{"formula": "CrSc3Mg2S8", "sg": "R-3m", "xc": "r2SCAN", "maximum phonon frequency [cm⁻¹]": 415, "highest zone-center longitudinal optical phonon frequency [cm⁻¹]": 415, "average phonon wavenumber [cm⁻¹]": 237, "Debye temperature from the mean lattice vibrational frequency [K]": 454, "width of the widest forbidden frequency range between phonon bands [cm⁻¹]": 0, "ZPVE [meV atom⁻¹]": 44.0}
{"formula": "Cu2GaAlSe4", "sg": "I-42m", "xc": "r2SCAN", "maximum phonon frequency [cm⁻¹]": 376, "highest zone-center longitudinal optical phonon frequency [cm⁻¹]": 376, "average phonon wavenumber [cm⁻¹]": 171, "Debye temperature from the mean lattice vibrational frequency [K]": 328, "width of the widest forbidden frequency range between phonon bands [cm⁻¹]": 81, "ZPVE [meV atom⁻¹]": 31.8}
{"formula": "LiCaMgSiN3", "sg": "C2/m", "xc": "r2SCAN", "maximum phonon frequency [cm⁻¹]": 990, "highest zone-center longitudinal optical phonon frequency [cm⁻¹]": 983}
{"formula": "CrAuS2", "sg": "R-3m", "xc": "r2SCAN", "maximum phonon frequency [cm⁻¹]": 426, "average phonon wavenumber [cm⁻¹]": 232, "Debye temperature from the mean lattice vibrational frequency [K]": 445, "width of the widest forbidden frequency range between phonon bands [cm⁻¹]": 22, "ZPVE [meV atom⁻¹]": 43.1, "specific heat cv at 298 K [J/(g K)]": 0.281}
{"formula": "LaSb5O12", "sg": "R-3m", "xc": "r2SCAN", "maximum phonon frequency [cm⁻¹]": 827, "highest zone-center longitudinal optical phonon frequency [cm⁻¹]": 811, "average phonon wavenumber [cm⁻¹]": 364, "Debye temperature from the mean lattice vibrational frequency [K]": 698, "width of the widest forbidden frequency range between phonon bands [cm⁻¹]": 52, "ZPVE [meV atom⁻¹]": 67.7}
{"formula": "CuCs2Cl4", "sg": "Pnma", "xc": "r²SCAN+rVV10", "maximum phonon frequency [cm⁻¹]": 328, "highest zone-center longitudinal optical phonon frequency [cm⁻¹]": 320, "average phonon wavenumber [cm⁻¹]": 119, "Debye temperature from the mean lattice vibrational frequency [K]": 229, "width of the widest forbidden frequency range between phonon bands [cm⁻¹]": 90, "ZPVE [meV atom⁻¹]": 22.2}
{"formula": "SiTe3", "sg": "Pnma", "xc": "r²SCAN+rVV10", "remark": "has imaginary modes; may be too low, without LO-TO splitting", "maximum phonon frequency [cm⁻¹]": 386}
{"formula": "Sc5CuSe8", "sg": "F-43m", "xc": "r2SCAN", "maximum phonon frequency [cm⁻¹]": 308, "highest zone-center longitudinal optical phonon frequency [cm⁻¹]": 308, "average phonon wavenumber [cm⁻¹]": 160, "Debye temperature from the mean lattice vibrational frequency [K]": 306, "width of the widest forbidden frequency range between phonon bands [cm⁻¹]": 11, "ZPVE [meV atom⁻¹]": 29.7}